Calculated properties

In the lab, InP (zincblende, F-43m) shows a work function of 4.65 eV. Calculations on the (001) surface of rock-salt InP (Fm-3m) (16.4 Å film) with DFT (r2SCAN) yield a workfunction of 4.71 eV. With DFT (r2SCAN), we obtain for a (11-20)-oriented surface of L11 PdPt (film thickness 9.8 Å) a workfunction of 5.05 eV. With revPBE+D3(BJ), we obtain for a (100)-oriented surface of Si3C2Ge (I-4m2) (film thickness 9.8 Å) a workfunction of 4.32 eV. Calculations on a nanosheet of SnHfS2Se2 with DFT (PBE) (remark: doubtful) yield a workfunction of 6.30 eV. With DFT (r2SCAN), we obtain for a (001)-oriented surface of NbTa2Ge6 (C222) (film thickness 13.6 Å) a workfunction of 4.45 eV. Calculations on a (100)-oriented surface of NbVO4 (Imm2) (film thickness 6.0 Å) with optB88-vdW yield a workfunction of 4.34 eV. In experiments on the (110) surface of Pt (Fm-3m), the work function is 5.84 eV (single crystal, (110) face, field emission). With DFT (PBE), we obtain for a (110)-oriented surface of fcc Pt (film thickness 8.4 Å) a workfunction of 5.40 eV. With BLYP, we obtain for the (11-20) surface of Ga2CO (P3m1) (10.0 Å film) a workfunction of 4.58 eV. Calculations on the (010) surface of Ta2WMoSi8 (Cmm2) (12.0 Å film) with RPBE yield a workfunction of 4.23 eV. Calculations on a (010)-oriented surface of WVSi4 (Cmmm) (film thickness 11.7 Å) with optB88-vdW yield a workfunction of 4.47 eV. With DFT (PBE), we obtain for a (100)-oriented surface of CrWSi4 (C2/m) (film thickness 7.7 Å) (remark: doubtful) a workfunction of 4.44 eV. With RPBE, we obtain for the (11-20) surface of CoAg (P-6m2) (5.4 Å film) a workfunction of 4.07 eV. Calculations on a (001)-oriented surface of AgAu6 (C2/m) (film thickness 6.4 Å) with PBE+D3 yield a workfunction of 5.07 eV. Calculations on a (10-10) film of AgTiGe (about 12 Å thick (on the ordered crystal's own axes), with Zn for the outermost Ag) with DFT (PBE) yield a workfunction of 4.06 eV. Calculations on a (101)-oriented surface of AgTh2 (I4/mcm) (film thickness 11.3 Å) with DFT (r2SCAN) yield a workfunction of 3.24 eV. With BLYP, we obtain for the (0001) surface of Cu3Sn (P63/mmc) (4.2 Å film) (remark: doubtful: the k-mesh, or the interpolation on it, may be too coarse) a workfunction of 4.08 eV.